Relaxed structures from a DFT study of In on Hf's site near the interface of amorphous HfO2 on amorphous InGaZn4O7

They can include metastable forms and reference structures, such as a clean host or a free molecule. Learned potentials proposed many of the starting structures, and made any amorphous part.

A periodic cell (Ga22Hf79In23O314Zn88, charge -1), relaxed in HSE06:
526
Lattice="11 11 0 -11 11 0 0 0 26.5684" pbc="T T T"
O -6.61 8.586 0.128
O 4.371 8.578 0.133
In 2.433 2.584 0.5
O 2.935 6.451 0.613
O -0.07 7.092 0.579
O -0.064 18.116 0.577
O 2.921 17.454 0.664
O -4.224 8.975 0.906
O 6.754 8.96 0.937
O -1.315 9.497 0.914
In 1.448 13.494 0.86
O -1.291 20.518 0.88
Zn -3.667 7.091 1.122
Zn -10.787 10.84 1.059
Zn 0.141 10.779 1.063
Zn -3.673 18.089 1.131
O 1.499 4.302 1.248
O -4.835 5.538 1.329
Zn -5.127 12.727 1.327
O -4.854 16.511 1.302
Zn 2.835 8.338 1.418
Zn 5.836 12.755 1.437
Zn -8.159 8.322 1.452
O 1.819 9.924 1.52
O -5.864 10.928 1.544
O 5.094 10.937 1.535
O 1.259 15.455 1.468
O -9.156 9.894 1.592
In -3.037 10.518 1.589
In 7.978 10.514 1.581
Zn 4.409 6.038 1.946
O -0.152 12.561 2.036
Zn 4.409 16.986 1.985
Zn -0.837 7.91 2.201
Zn -7.693 10.968 2.226
Zn 3.273 11.029 2.196
Zn -0.853 18.965 2.194
O -0.38 1.203 2.318
O -3.192 12.397 2.374
O 7.665 12.404 2.374
O -8.295 12.829 2.404
Zn -5.461 9.117 2.514
Zn 5.519 9.118 2.516
O 2.598 12.847 2.487
O -5.585 14.161 2.502
O 5.323 14.262 2.537
O -2.13 4.048 2.703
Zn -4.105 4.32 2.704
O -2.109 15.09 2.702
Zn -4.088 15.326 2.68
O -2.568 7.198 2.788
Ga -1.702 13.332 2.801
O -2.571 18.221 2.788
Ga -1.809 2.264 2.894
O -6.764 7.783 2.875
O 4.196 7.782 2.878
Zn 1.481 5.056 3.017
Zn 1.462 16.155 3.21
Zn 1.004 1.828 3.503
O 3.457 5.36 3.562
O 0.155 6.401 3.635
O -3.953 9.91 3.579
O 7.03 9.913 3.586
O 3.435 16.416 3.631
Zn 0.976 12.831 3.735
In -7.228 14.187 3.713
In 3.718 14.194 3.748
O 0.114 17.471 3.694
O -0.734 9.097 3.937
O -0.747 20.14 3.942
O 3.96 10.584 4.05
In -1.962 5.643 4.114
O -6.999 10.562 4.061
In -1.965 16.691 4.12
O 1.702 3.471 4.319
Zn -2.786 8.627 4.425
Zn -5.196 11.22 4.383
Zn 5.782 11.198 4.391
O 1.72 14.514 4.449
Zn 8.226 8.69 4.478
O -1.027 12.844 4.527
O -3.926 4.856 4.625
Ga 3.585 6.981 4.606
O 2.18 8.321 4.587
Zn 10.148 10.978 4.637
O -3.931 15.868 4.597
Ga 3.623 18.049 4.599
O 2.189 19.338 4.611
O -1.202 1.901 4.652
Zn -0.839 10.891 4.73
Ga 0.416 7.857 4.763
Ga 0.401 18.929 4.783
O -9.717 11.318 5.047
O -5.962 13.084 5.022
O 5.022 13.071 5.035
O 1.255 11.269 5.107
Ga -8.285 10.03 5.187
Ga 2.718 9.994 5.187
Zn -4.604 14.36 5.514
Zn 6.364 14.354 5.522
O -2.726 7.159 5.67
O -5.952 7.383 5.706
O 5.023 7.362 5.697
O -2.734 18.171 5.681
Zn 1.046 4.653 5.797
O -0.959 4.962 5.869
Zn 1.033 15.679 5.918
O -0.971 15.938 5.865
Zn -4.482 6.132 6.085
O -2.102 10.397 6.11
O 8.891 10.402 6.076
Zn -1.421 14.04 6.111
Zn -4.488 17.143 6.057
Zn -1.459 3.081 6.17
O 2.396 6.048 6.175
O 2.36 17.074 6.305
O 5.996 10.824 6.394
O -4.985 10.86 6.38
Ga 1.177 1.36 6.589
O 0.1 7.897 6.573
O 0.073 18.921 6.586
Ga 1.186 12.323 6.657
O -3.222 13.411 6.741
Zn 5.311 8.936 6.812
Zn -5.65 8.989 6.751
Zn -6.331 12.315 6.755
Zn 4.676 12.29 6.767
O 7.728 13.424 6.812
O 0.505 3.018 6.904
O -7.7 9.504 6.893
O 3.261 9.458 6.904
Ga -3.306 11.502 6.941
Ga 7.681 11.487 6.93
O 0.474 13.973 6.936
O -5.633 15.504 6.891
O 5.357 15.515 6.912
In -1.539 6.551 7.32
Zn -0.807 9.544 7.343
In -1.542 17.556 7.324
Zn -0.828 20.574 7.334
O -8.155 12.132 7.37
O 2.856 12.088 7.39
Zn 3.711 5.317 7.454
Zn 2.015 7.671 7.529
Zn 3.701 16.297 7.501
Zn 1.97 18.648 7.572
O 0.117 0.309 7.68
O 0.103 11.279 7.72
O -3.362 5.518 8.006
O -3.363 16.521 8.005
O -4.67 8.349 8.361
O 6.273 8.325 8.416
In 6.58 14.644 8.436
In -4.429 14.682 8.443
Ga 2.671 10.443 8.496
Ga -8.337 10.475 8.459
O -5.767 13.038 8.497
O 5.224 13.011 8.514
Zn 0.66 3.908 8.69
O -0.314 5.586 8.739
O -1.633 8.389 8.728
O 7.694 11.24 8.742
Zn 0.646 14.883 8.727
O -0.313 16.571 8.727
O -1.619 19.404 8.738
O 3.483 6.88 8.759
O -3.306 11.262 8.751
O 1.459 20.107 8.835
O 2.617 4.163 8.914
O 1.453 9.084 8.865
O 2.612 15.144 8.913
O 3.488 17.899 8.87
Zn -7.682 13.366 9.2
Zn 3.328 13.353 9.22
Ga 0.258 0.942 9.408
Ga 0.254 11.915 9.45
Zn -6.372 8.363 9.474
In -4.256 6.452 9.618
O 4.19 10.236 9.635
O -6.808 10.265 9.595
Zn -5.256 11.544 9.594
Zn 5.753 11.507 9.601
In -4.248 17.499 9.607
Zn 4.569 8.303 9.666
O -0.301 2.611 9.788
In -3.324 9.346 9.802
In 7.705 9.346 9.818
O -8.943 11.795 9.812
O 2.057 11.79 9.822
O -0.31 13.584 9.816
O 5.356 15.896 10.044
O -5.636 15.944 10.058
In -0.121 8.927 10.244
In -0.073 19.961 10.273
In 3.312 5.557 10.422
O -0.883 10.871 10.384
O 10.132 10.914 10.379
Zn -2.751 12.357 10.439
Zn 8.277 12.353 10.424
O -3.645 14.13 10.41
O 7.379 14.122 10.411
Ga -0.724 5.92 10.467
In 3.311 16.512 10.458
Ga -0.705 16.939 10.457
O -2.566 6.11 10.89
O -4.938 7.981 10.856
O 6.229 8.047 10.925
O -2.549 17.13 10.865
O -6.94 13.133 11.047
O 0.544 18.146 11.036
O 0.472 7.159 11.095
O -4.111 10.994 11.085
O 6.93 11.011 11.095
O 4.074 13.106 11.061
Zn -5.439 14.383 11.379
Zn 5.581 14.351 11.375
O -2.088 8.872 11.479
In -7.659 11.006 11.533
O -2.006 19.888 11.483
Zn -2.555 4.26 11.641
O 3.739 7.333 11.581
In 3.349 11.021 11.554
Zn -2.565 15.286 11.614
Zn -0.236 2.623 11.748
O -0.536 4.562 11.713
O -0.562 15.569 11.702
Zn -0.234 13.637 11.771
O -9.389 9.833 11.928
O 1.601 9.912 11.981
Zn 2.024 8.046 12.117
O 2.308 15.617 12.081
O 3.713 17.918 12.072
O 2.424 4.742 12.15
Zn -1.551 10.616 12.24
Zn 9.45 10.639 12.247
Zn 2.056 18.976 12.151
O -1.915 12.595 12.285
O 9.088 12.617 12.309
Zn -8.257 13.731 12.377
Zn 2.75 13.693 12.42
Zn -2.716 18.415 12.515
Zn -2.677 7.382 12.556
Ga -5.827 7.947 12.579
Ga 5.176 8.027 12.581
O -6.28 9.732 12.562
O 4.761 9.828 12.627
O 1.046 1.864 12.935
Zn -4.632 10.789 12.939
Zn 6.43 10.825 12.955
O 1.016 12.875 12.989
Zn 0.573 5.492 13.078
Zn 0.571 16.453 13.066
O -5.841 15.019 13.205
O 5.156 15.028 13.179
O -4.44 7.033 13.42
O 6.527 7.037 13.412
O -7.232 11.923 13.455
O 3.701 11.991 13.485
O -2.807 15.103 13.534
O -2.807 4.113 13.562
Zn 3.494 16.135 13.62
O 1.465 7.159 13.737
Zn -9.941 10.866 13.682
Zn 1.058 10.891 13.717
Zn 3.491 4.988 13.82
O -4.447 12.617 13.795
O 6.547 12.643 13.802
Ga -2.724 13.279 13.85
O 1.388 18.131 13.754
O -1.42 6.656 13.894
O -0.787 9.968 13.88
Ga 8.279 13.286 13.887
O -1.472 17.681 13.873
O -0.79 20.983 13.889
Zn -4.498 5.095 13.994
Zn -4.481 16.104 13.957
Zn -0.226 8.122 14.328
O -3.829 9.601 14.287
O 7.209 9.597 14.283
Zn -0.262 19.124 14.335
O 2.949 3.146 14.384
O 2.957 14.242 14.421
O -0.069 4.279 14.612
O 4.508 8.168 14.638
Zn -6.914 10.248 14.595
Zn 4.081 10.301 14.607
O -0.061 15.287 14.634
O -6.469 8.203 14.708
Hf -6.183 13.21 14.698
Hf 4.809 13.269 14.691
O -8.805 9.721 14.878
O 2.21 9.753 14.933
Hf 1.112 2.685 14.98
Hf 1.139 13.71 14.989
O -1.689 12.527 15.167
O 9.299 12.533 15.21
Hf -1.713 16.28 15.34
Hf -1.721 5.237 15.358
Hf 2.595 7.726 15.421
Hf -2.249 10.328 15.376
Hf 8.768 10.335 15.407
O 3.11 16.772 15.44
Hf 2.568 18.718 15.407
O 3.067 5.761 15.535
Hf -4.485 7.857 15.527
Hf 6.539 7.861 15.513
O -10.032 11.842 15.548
O -3.718 5.919 15.624
O 0.973 11.876 15.614
O -3.724 16.901 15.598
O -6.217 11.672 16.025
O 4.775 11.717 16.029
O 0.653 7.933 16.14
O -2.521 8.36 16.117
O -5.941 14.755 16.069
O 5.108 14.793 16.055
O 0.646 18.914 16.145
O -2.53 19.357 16.148
O -2.866 3.756 16.217
O -2.796 14.767 16.209
O -0.736 9.998 16.618
O 7.534 11.449 16.578
O -3.442 11.46 16.561
O -0.718 20.978 16.632
O 1.817 3.334 16.759
O 1.829 14.318 16.816
Hf -9.667 10.278 16.857
Hf 1.318 10.279 16.875
O -5.614 6.574 17.018
O 5.417 6.586 17.002
O -5.115 9.096 17.019
O 5.851 9.13 16.96
O -1.178 6.027 17.131
Hf 3.377 15.643 17.121
O -1.178 17.032 17.115
Hf 3.396 4.616 17.225
O 2.922 8.741 17.202
O -8.079 8.768 17.16
Hf -2.243 13.079 17.197
Hf 8.694 13.087 17.271
Hf -4.405 4.736 17.401
Hf -4.387 15.713 17.369
Hf -0.895 8.039 17.459
Hf -0.869 19.032 17.5
Hf -5.141 11.061 17.677
Hf 5.842 11.104 17.679
O -0.791 3.487 17.926
O -9.056 11.737 18.014
O -0.747 14.512 18.047
O 1.941 11.695 18.093
Hf -6.53 7.926 18.182
Hf 4.529 7.933 18.177
O -0.862 1.023 18.279
O -0.861 12.027 18.309
O -3.746 13.822 18.296
O 2.953 17.229 18.318
O 3.05 6.245 18.434
O 7.26 13.95 18.404
Hf 0.895 2.329 18.475
Hf 0.903 13.3 18.517
O -6.05 15.284 18.542
O 4.868 15.286 18.499
O 0.347 9.37 18.63
O 0.438 20.343 18.618
O -3.299 16.782 18.716
O -3.302 5.861 18.787
O -2.234 8.631 18.938
O -6.285 9.875 18.963
O 4.772 9.878 18.971
O -3.516 11.233 19.024
O -2.2 19.706 18.97
O 2.438 3.77 19.088
O 7.512 11.408 19.052
Hf -1.375 5.071 19.173
O -5.884 12.468 19.212
O 5.028 12.49 19.173
O 2.304 14.791 19.208
Hf -1.437 16.106 19.178
O 0.227 17.802 19.303
O 0.322 6.847 19.358
Hf -1.653 10.587 19.577
Hf 9.348 10.684 19.624
O -5.393 7.4 19.835
O 5.662 7.459 19.861
Hf 1.852 5.606 20.122
Hf -6.803 14.205 20.114
Hf 4.18 14.214 20.072
Hf 1.82 16.659 20.078
Hf -3.337 7.574 20.248
O 0.177 4.401 20.343
Hf -3.792 12.97 20.274
O 0.673 1.82 20.4
O -2.241 3.655 20.418
Hf 7.685 7.743 20.353
Hf 1.058 8.719 20.373
Hf 7.272 13.05 20.442
O -2.346 14.597 20.357
Hf 1.062 19.778 20.393
O 0.619 12.98 20.521
O -8.595 10.291 20.601
O 2.405 10.261 20.602
Hf -6.644 10.958 20.565
Hf 4.356 10.976 20.554
O 2.719 18.543 20.632
O -0.07 15.662 20.739
O -1.946 6.361 20.943
O 2.682 7.498 20.854
O -2.039 12.097 20.859
O 9.066 12.207 20.924
O -0.125 10.315 21.034
O -2.068 17.373 20.974
O -0.149 21.3 21.046
O -5.066 14.395 21.101
O 5.88 14.479 21.083
O -7.643 12.656 21.164
O 3.313 12.651 21.183
O 3.51 15.962 21.184
O 3.403 4.768 21.317
O -2.638 9.477 21.308
O 8.318 9.568 21.317
O -4.821 11.499 21.421
O 6.149 11.527 21.422
Hf -0.737 2.833 21.536
Hf -0.999 13.721 21.566
Hf -6.351 7.379 21.668
Hf 4.716 7.395 21.716
Hf 1.565 11.688 21.835
O -6.254 9.425 21.886
O 4.731 9.45 21.881
Hf -9.431 11.712 21.863
O -4.282 7.9 22.141
O -0.018 7.969 22.059
O -0.074 18.944 22.067
O 6.729 8.003 22.208
O 1.374 16.923 22.328
O 1.243 5.785 22.356
Hf -0.791 16.878 22.475
O 1.312 2.928 22.637
O 5.791 5.886 22.606
Hf -4.334 9.979 22.626
O -5.433 5.881 22.7
Hf -1.042 6.145 22.742
Hf 6.585 10.052 22.734
O -3.136 13.536 22.723
O 7.609 13.467 22.706
Hf -1.044 9.801 22.848
Hf 9.912 9.924 22.901
O -0.18 12.14 22.948
O -0.177 0.946 23.02
O -0.924 4.15 23.049
O -9.487 9.689 23.005
O 1.481 9.703 23.038
O 1.726 14.238 22.985
Hf -4.532 15.052 22.975
Hf 6.441 15.073 23.009
Hf 2.933 15.675 23.136
Hf 2.573 4.322 23.193
O -0.699 14.924 23.187
O 3.654 7.429 23.412
Hf 1.626 7.609 23.393
O 3.521 18.331 23.378
O -2.937 5.499 23.476
O -6.477 14.444 23.484
Hf 1.49 18.692 23.473
O -2.694 10.762 23.622
O 8.252 10.882 23.612
O -8.333 11.794 23.636
O 4.557 14.446 23.647
O -2.741 16.422 23.557
O -2.051 8.028 23.682
O 2.329 11.949 23.781
O -2.148 19.278 23.833
Hf -4.001 7.088 24.143
Hf -3.875 18.087 24.138
O 5.661 11.549 24.242
O -5.222 11.606 24.172
O 0.011 6.796 24.543
O -4.892 8.943 24.477
O 6.067 8.881 24.535
Hf 0.523 13.466 24.491
O -0.053 17.729 24.512
In 0.32 2.369 24.634
Hf -3.223 12.477 24.589
Hf -6.834 12.759 24.594
O 2.405 5.724 24.74
Hf 7.621 12.497 24.659
O -0.328 9.713 24.813
O -0.216 20.734 24.833
Zn -1.959 4.094 24.889
Hf 3.996 12.84 24.862
Zn -1.894 15.13 24.874
O 2.418 16.677 24.86
O 2.373 3.06 25.022
Hf -9.136 10.443 24.962
Hf 1.776 10.389 25.003
O -4.076 14.413 24.99
O 7.097 14.587 24.99
O -1.497 13.15 25.134
O -1.628 2.085 25.228
O 5.589 6.086 25.242
O -5.455 6.128 25.297
O 2.11 8.389 25.253
O 2.14 19.451 25.286
Hf 3.903 7.14 25.455
Hf 3.839 18.145 25.481
O -0.175 4.267 25.645
O 2.356 13.885 25.602
Hf -1.146 8.098 25.689
O -0.036 15.107 25.729
Hf -1.159 19.134 25.687
O -7.294 11.021 25.764
O 3.605 10.988 25.765
O -2.854 7.078 25.909
O -2.816 18.018 25.946
Hf -5.457 10.147 26.089
Hf 5.514 10.157 26.088
O 0.782 11.874 26.059
O -9.902 11.968 26.172
Hf 1.045 5.632 26.315
Zn -5.236 15.366 26.268
Zn 5.854 15.372 26.307
O 7.197 11.385 26.352
O -3.857 11.533 26.386
O -6.416 13.649 26.448
O 5.061 13.563 26.37
Hf 1.045 16.633 26.409
